Computed values

| formula | space group | method | net spin moment [μB/atom] |
|---|---|---|---|
| TaCN3 | P2/m, monoclinic | r2SCAN+rVV10 | 0.00 |
| NiSe | F-43m | r2SCAN+rVV10 | 0.00 |
| CrB (chromium monoboride) | Pnma, orthorhombic | r²SCAN | 0.00 |
| BaCaSi | Pnma, orthorhombic | SCAN | 0.00 |